Simulation summary

Formula & Space group & Functional & Result \\
\hline
ZrCu$_3$Ga & P2$_1$/m, monoclinic & r²SCAN & Ga quadrupolar coupling magnitude 18.1 MHz; highest-frequency Ga NQR line 10.1 MHz \\
Ca$_2$ScPt$_4$Si$_3$ & P$\bar{4}$m2, tetragonal & r²SCAN & Sc quadrupolar coupling magnitude 12.3 MHz; highest-frequency Sc NQR line 2.63 MHz \\
KCrP4O12 & C2/m & r2SCAN+U & Cr quadrupolar coupling magnitude 5.91 MHz; highest-frequency Cr NQR line 3.31 MHz \\
BaRhBiSb & P4/nmm & r2SCAN+rVV10 & Sb quadrupolar coupling magnitude 30.5 MHz; highest-frequency Sb NQR line 9.16 MHz \\
NdNi₂Sb₂ & I4/mmm, no. 139 & r²SCAN & Sb quadrupolar coupling magnitude 272 MHz; highest-frequency Sb NQR line 81.6 MHz \\
ScMg2Pt & Cmcm & r²SCAN & Mg quadrupolar coupling magnitude 6.96 MHz; highest-frequency Mg NQR line 1.90 MHz \\
TaNb6Mo & Cmmm & r²SCAN & Mo quadrupolar coupling magnitude 0.360 MHz; highest-frequency Mo NQR line 0.101 MHz \\
La4GaSe2S & P2/m & r2SCAN+rVV10 & S quadrupolar coupling magnitude 1.95 MHz; highest-frequency S NQR line 1.02 MHz \\
beta-HfMo2O8 & C2/c & r²SCAN & Mo quadrupolar coupling magnitude 8.13 MHz; highest-frequency Mo NQR line 2.27 MHz \\
Sr$_2$BiAlO$_6$ & I4/m, tetragonal & r²SCAN & Bi quadrupolar coupling magnitude 19.8 MHz; highest-frequency Bi NQR line 3.29 MHz; principal EFG component V$_{zz}$ at the Al site 0.70 ×10²¹ V/m²; electric field gradient asymmetry η at the aluminum nucleus 0.00; Al quadrupolar coupling magnitude 2.48 MHz; highest-frequency Al NQR line 0.743 MHz \\
MgCrSi$_2$O$_6$ & C2/c, monoclinic & r2SCAN+U & Cr quadrupolar coupling magnitude 29.7 MHz; highest-frequency Cr NQR line 14.9 MHz; principal EFG component V$_{zz}$ at the Si site -3.86 ×10²¹ V/m²; electric field gradient asymmetry η at the silicon nucleus 0.46 \\
In$_3$V$_2$F$_9$ & R$\bar{3}$c, rhombohedral & r2SCAN+U & V quadrupolar coupling magnitude 10.1 MHz; highest-frequency V NQR line 2.17 MHz \\
CsRb₂CeF₆ & P2₁/c, no. 14 & r2SCAN+U & Rb quadrupolar coupling magnitude 12.8 MHz; highest-frequency Rb NQR line 7.06 MHz \\
Ca$_2$MnAs$_2$ & Ibam, orthorhombic & r²SCAN & Mn quadrupolar coupling magnitude 12.0 MHz; highest-frequency Mn NQR line 3.39 MHz; principal EFG component V$_{zz}$ at the As site -2.26 ×10²¹ V/m²; electric field gradient asymmetry η at the arsenic nucleus 0.47; As quadrupolar coupling magnitude 17.0 MHz; highest-frequency As NQR line 8.80 MHz \\
(NO$_2$)OsF$_6$ & Cmmm, orthorhombic & r2SCAN+rVV10 & O quadrupolar coupling magnitude 7.90 MHz; highest-frequency O NQR line 2.37 MHz \\
Ba$_2$InO$_4$ & I4/mmm, tetragonal & r²SCAN & In quadrupolar coupling magnitude 12.8 MHz; highest-frequency In NQR line 2.14 MHz \\